Simulation summary

Crystal, Space group, System, Functional, Remark, Result, experiment
hafnium titanate, "Pmc21, orthorhombic", "(110) surface plane, 7.1 Å slab", PBEsol, -, ionization energy 7.57 eV, -
Ga3AlAs4, "P3m1, trigonal", "(11-20) surface plane, 4.0 Å slab", HSE06@PBE, -, ionization energy 5.98 eV, -
Ga6AsN5, "P31m, trigonal", -, PBE, doubtful: it includes the strain energy of another functional's geometry, energy of mixing from GaN and GaAs in the P63mc structure 122.9 meV/atom, -
rutile CrO2, P42/mnm, "(100) surface, 6.6 Å film", MACE-MPA-0 (machine-learned potential), -, surface energy 0.95 J/m2, -
TiNbGe4, "F222, orthorhombic", "(110) surface plane, 4.4 Å slab", PBE, -, mean distance to the nearest neighbour 2.547 Å; distance between the film's outermost nuclei 3.886 Å; shortest distance between two atoms 2.531 Å, -
PbCdSSe, "P63mc, hexagonal", -, PBE, -, lowest optical phonon at the zone centre (negative if imaginary) 11.62 cm⁻¹, -
zircon-type lutetium orthophosphate, -, "(110) surface plane, 9.6 Å slab", r2SCAN, -, surface energy 1.14 J/m2, -
Li4NaF5, I4/mmm, "Zn substituting for Li (site 1 of 2), 1 in 20", PBEsol, -, theoretical widest gap near the Fermi level 5.052 eV; theoretical gap between filled and empty levels 0.367 eV, -
Mg2Zn2SnSiO8, Imm2, -, PBEsol, -, mean electron effective mass 0.28 m_e, -
Ga4Al4N5P3, Pm, -, SevenNet-0 (machine-learned potential), -, shear modulus (Hill average) 45.39 GPa; Young's modulus (Hill average) 118.6 GPa; Poisson's ratio (Hill average) 0.306; Vickers hardness (empirical estimate) 6.853 GPa, -
HfSeTe, -, "Va_Te^× center in a sheet, 48-atom supercell", r2SCAN, doubtful, work function 4.60 eV, -
β-niobium subnitride, -, "Ta_Nb center, 1-in-18 replacement", PBEsol, -, lattice constant a 5.266 Å; lattice constant c 4.944 Å; mean distance from the doped site to its 3 nearest neighbours 2.138 Å; change in volume per atom -0.049 %, -
Mg2SiGeP4, I-4, -, PET-OMat-S (machine-learned potential), -, shear modulus (Hill average) 32.63 GPa; Young's modulus (Hill average) 84.15 GPa; highest zone-centre vibration of the computed cell 450.1 cm⁻¹; energy of mixing from MgSiP2 and MgGeP2 in the I-42d structure -0.102 meV/atom; Poisson's ratio (Hill average) 0.290; longitudinal speed of sound in a polycrystal 6.521 km/s, -
GeSi2N4, R3m, "C substituting for N (site 4 of 4), 1 in 16", AM05, doubtful, net spin moment of the cell 0.001 μB; largest spin moment on one atom 0.000 μB, -
Mg3SbAsP4, "P-43m, cubic", -, r2SCAN, doubtful: the cell and its end members may not have kept one structure, energy of mixing from Mg3Sb2P4 and Mg3As2P4 in the P-43m structure -42.52 meV/atom, -
In2Ga2Te2SeS, "Cm, monoclinic", -, r2SCAN+D3(BJ), -, mean electron effective mass 0.14 m_e, -
Co5NiCu2, "P2/m, monoclinic", -, PBEsol, -, density 9.400 g/cm³; mean distance to the nearest neighbour 2.435 Å; lattice constant a 4.258 Å; lattice constant b 2.453 Å; lattice constant c 8.246 Å; β of the conventional cell 99.88 °, -
Zr3GeO8, "P2/m, monoclinic", -, PBEsol, -, density 5.501 g/cm³; mean distance to the nearest neighbour 2.005 Å; lattice constant a 4.743 Å; lattice constant b 3.175 Å; lattice constant c 9.510 Å; β of the conventional cell 90.98 °, -
hcp indium metal, "P63/mmc, hexagonal", "(0001) surface plane, 7.9 Å slab", r2SCAN, -, work function 4.11 eV, "In (I4/mmm): work function = 4.09 eV (polycrystal, photoelectric effect)"
In2O3, P3121, "(0001) surface, 9.8 Å film", HSE06+D3(BJ), -, electron affinity 6.18 eV, In2O3 (Ia-3): electron affinity = 4.5 eV
Sc6In2CN, "Fm-3m, cubic", -, PBE, -, formation energy -0.92 eV/atom, -
HfZr2N3, "Immm, orthorhombic", -, r2SCAN, -, volume 11.9 Å³/atom, -
Mg2ZnO3, "P-3m1, trigonal", "Ga_Zn center, 1-in-4 replacement", PBEsol, doubtful, net spin moment of the cell 0.085 μB; largest spin moment on one atom 0.027 μB, -
tetragonal germanium(IV) sulfide, "I-42d, tetragonal", "Va_S^× center, 30-atom supercell", PBEsol, -, mean outward shift of the defect site's first shell of neighbours -0.335 Å; largest shift of a host atom 0.533 Å, -
cadmium(II) selenide, -, "(110) thin film, approx. thickness 9 Å, Te instead of the outermost Se", PW91, -, ionization energy 5.17 eV, -
Zn2SSe, "R3m, rhombohedral", "(11-20) surface plane, 7.8 Å slab", SevenNet-0 (machine-learned potential), -, surface energy 0.37 J/m2, -
AuBeSb, P63mc, -, PBEsol, -, density of states within about 0.2 eV of the Fermi level 0.129 states/eV per atom, -
ScAgP2S6, "P-31c, trigonal", "freestanding sheet, N = 2 layers", rev-vdW-DF2, -, electron affinity 4.46 eV, -
Pt2Sn3, "P63/mmc, hexagonal", "(0001) surface plane, 19.5 Å slab", r2SCAN, -, work function 4.00 eV, -
CdSn5S6, Pm, "In substituting for Sn (site 3 of 5), 1 in 10", r2SCAN+rVV10, doubtful, net spin moment of the cell 0.444 μB; largest spin moment on one atom 0.067 μB, -
BiSbSe2Te, "R3m, rhombohedral", "freestanding sheet, 1-layer", PBEsol, -, electron affinity 4.62 eV, -
HfTiSbP, P63mc, -, PBE, -, bulk modulus 117 GPa, -